{"formula": "Hf4C2BiAs", "sg": "P-6m2, hexagonal", "xc": "r2SCAN", "unscreened free-electron (Drude) plasma energy [eV]": 4.23, "minimum Drude plasma frequency over polarization directions [eV]": 1.91, "ħω of the lowest plasmon [eV]": 7.75, "−ε′/ε″ (633 nm)": 0.18, "total solar absorptance of an opaque surface [%]": 42, "visible transmittance T_vis at a film thickness of 10 nm [%]": 31}